First-principles data

RPBE//rev-vdW-DF2 run on the reaction CuCl* → Cu* + Cl* on Al-terminated θ-CuAl2(001) precovered with 6.8 CH3 per nm², 1.46 nm² cell (remark: the saddle has no imaginary mode on a rigid slab; the surface itself rearranges; the layer rearranges into a higher form than its reference, and a lower one may exist) finished: energy of the transition state relative to the gas-phase reactant = -1.34 eV
rev-vdW-DF2 run on the reaction O2* → 2 O* on Si-terminated tetragonal MoSi2(112) precovered with 7.3 O per nm², 1.24 nm² cell (remark: this method missed its lab check on clean surfaces' barriers; the layer has a lower arrangement that the search missed; the surface itself rearranges; counts from the reactant's rearranged layer; the top may be too high, as its layer is in a higher form than the reactant's; may include a further rebuilding of the surface; any barrier to entering the layer is left out) finished: energy of the transition state relative to the gas-phase reactant = -3.13 eV
r2SCAN+rVV10//rev-vdW-DF2 run on HCOOH(ads) → COOH(ads) + H(ads) on Rh(111) at a Cl precoverage of 6.0 nm⁻², periodic surface cell of 1.01 square nanometres (remark: the same calculation in rev-vdW-DF2 missed its lab check on clean surfaces' barriers; any barrier to entering the layer is left out; the slab's lower magnetic state isn't used) finished: energy of the transition state relative to the gas-phase reactant = -0.41 eV
RPBE//rev-vdW-DF2 run on SiH3CH3_ad → SiH2CH3_ad + H_ad on PtSi (011) (Si-terminated, axes b < a < c) finished: energy of the transition state relative to the gas-phase reactant = 0.59 eV
RPBE//rev-vdW-DF2 run on dissociation of adsorbed SiH2F2 into adsorbed SiH2F and F on the Ni/Si-terminated NiSi(111) surface finished: energy of the transition state relative to the gas-phase reactant = 0.89 eV
rev-vdW-DF2 run on reaction Al(CH2CHCH2)(N(CH3)2)2* → Al(CH2CHCH2)(N(CH3)2)* + N(CH3)2* on Al/Co-terminated CoAl(110) (remark: this method missed its lab check) finished: energy of the transition state relative to the gas-phase reactant = -2.83 eV
r2SCAN+rVV10//rev-vdW-DF2 run on decomposition of adsorbed SiCl3N(C(CH3)(NCH(CH3)2))(CH(CH3)2) to adsorbed N,N'-diisopropylacetamidinate and adsorbed SiCl3 on the silicon-terminated (111) surface of CoSi2, iPr-amd: N,N'-diisopropylacetamidinate (remark: the same calculation in rev-vdW-DF2 missed its lab check; a lower path, on which other bonds change too, may exist) finished: energy of the transition state relative to the gas-phase reactant = 2.07 eV
RPBE//rev-vdW-DF2 run on the reaction Ni(acac)2* → Ni(CH3C(O)CHC(CH2)O)(acac)* + H* on Ni(111), acac: acetylacetonate finished: energy of the transition state relative to the gas-phase reactant = 1.96 eV
r2SCAN+rVV10//rev-vdW-DF2 run on *Al(CH3)2F → *Al(CH3)2 + *F over Ru(0001) (remark: the same calculation in rev-vdW-DF2 missed its lab check; only an estimate, as no saddle converged; a reactant or product has no intact minimum) finished: energy of the transition state relative to the gas-phase reactant = -1.10 eV
RPBE//rev-vdW-DF2 run on the reaction SiF3CH3* → SiF2CH3* + F* on Si-terminated Mo3Si(110) finished: energy of the transition state relative to the gas-phase reactant = 1.28 eV
r2SCAN+rVV10//rev-vdW-DF2 run on MoO2Cl2(ads) → MoOCl2(ads) + O(ads) on Mo(110) at a Si precoverage of 10.7 nm⁻², periodic surface cell of 1.12 square nanometres (remark: the same calculation in rev-vdW-DF2 missed its lab check on clean surfaces' barriers; the barrier may be too high, as the path starts above the reactants' lowest state; the saddle has no imaginary mode on a rigid slab; the surface itself rearranges) finished: energy of the transition state relative to the gas-phase reactant = -1.82 eV, energy of the transition state less that on the clean surface, both relative to the gas = 3.39 eV
RPBE//rev-vdW-DF2 run on cleavage of chlorine from surface-bound Ta(CH3)3Cl2, with Ta(CH3)3Cl and Cl both staying adsorbed, on TaSi2(10-12) terminated by silicon finished: energy of the transition state relative to the gas-phase reactant = 1.10 eV